Simulation summary

gas-phase reaction of Ir(CH2CHCH2)(CO)3 with N2H4 giving the oxidative-addition product Ir(CH2CHCH2)(NH2)2(CO)3; transition-state theory with Eckart tunneling on ωB97M-V//ωB97X-D3(BJ) (remark: this method missed its lab check on rates; may be far slower at low pressure); base-10 logarithm of the limiting high-pressure rate constant k∞ in cm³ molecule⁻¹ s⁻¹ at 100 °C -47.2; base-10 logarithm of the limiting high-pressure rate constant k∞ in cm³ molecule⁻¹ s⁻¹ at 200 °C -39.9; base-10 logarithm of the limiting high-pressure rate constant k∞ in cm³ molecule⁻¹ s⁻¹ at 300 °C -35.1; base-10 logarithm of the limiting high-pressure rate constant k∞ in cm³ molecule⁻¹ s⁻¹ at 400 °C -31.7
reaction SiN(CH3)2* + H* → HN(CH3)2* + Si* on Ni/Si-terminated NiSi(010) (axes b < a < c); harmonic transition-state theory on r2SCAN+rVV10//rev-vdW-DF2 (remark: the same calculation in rev-vdW-DF2 missed its lab check on barriers; the saddle is only one stage's, and another may be higher; DFT didn't follow the whole path); log10(kf/s⁻¹) at 200 °C, per site at unit coverages -6.1; log10(kf/s⁻¹) at 300 °C, per site at unit coverages -2.7; log10(kf/s⁻¹) at 400 °C, per site at unit coverages -0.2; log10 of the reverse rate constant in s⁻¹ at 300 °C, per site at unit coverages 0.8
2H-MoSe2 (P63/mmc), Bi on Mo's site, in the growth that favours it most, with chemical potentials relative to the elements of -1.09 eV for Bi and -2.27 eV for Mo; r2SCAN+rVV10 with HSE06 band edges (remark: not checked against measurements); E_form at the VBM (q = +1) 3.87 eV; E_form at the VBM (q = 0) 3.96 eV; E_form at the VBM (q = -2) 5.62 eV; E_form at the VBM (q = -3) 7.09 eV
Sc in place of one Al atom 2.1 Å below the Al/Co-terminated CoAl(110) surface; RPBE on rescaled rev-vdW-DF2 geometries (remark: the same calculation in rev-vdW-DF2 missed its lab check on pure metals); Sc_Al defect formation energy with chemical potentials from solid Sc and solid Al 0.70 eV; impurity segregation energy, E(this site) − E(same site type 4.1 Å deep) -0.05 eV
an O vacancy with added F near the interface of Al2O3 on Al0.25Ga0.75N(0001), 1.1 Å into the amorphous Al2O3 from interface 2, the N face, (000-1), of Al0.25Ga0.75N against Al2O3; HISS (remark: one site in one model; a nearby site is lower; a lower state of another sort isn't counted; a lower structure may be missing; not checked against measurements); F binding energy Eb (free-atom reference, EF at the Al0.25Ga0.75N VBM, positive = bound) 5.05 eV
zinc-blende GaAs (F-43m, cubic), Te-As pair (Te_As–As_Ga), most favourable atomic arrangement for each defect charge; DFT-HSE06; relaxation volume (charge state +1, electron reservoir at the VBM) 15.6 Å³; relaxation volume of the defect with charge +1, electron chemical potential at the CBM 34.4 Å³; formation energy shift per percent of tensile biaxial (001) strain, q = +1, at EF = EV -81 meV/%; minimum ∂E_form/∂ε over orientations, uniaxial tension along [110] with lateral relaxation, charge state +1, Fermi level at Ev -55 meV/%; maximum strain derivative of the defect formation energy over orientations, uniaxial tension along [110], charge state +1, Fermi level at the VBM -24 meV/%
ligand-exchange pathway from AlH2F + SiH4 to AlH3 + SiH3F in the gas phase; PBE0-D3(BJ)//ωB97X-D3(BJ) (remark: not checked against measurements); enthalpy of reaction at 298 K 65.4 kJ/mol
zincite (ZnO), vacancy-Si pair (V_O–Si_Zn), spin magnetic moments of 1 and 0 μB in charge states +3 and +2, respectively; HISS (remark: one charge is never the lowest (negative U); the pair isn't bound at some charges; from an extrapolated curve; such barriers missed their lab check, and real ones can be far lower); classical barrier to electron trapping by the defect in charge state +3, from configuration-coordinate curves 0.10 eV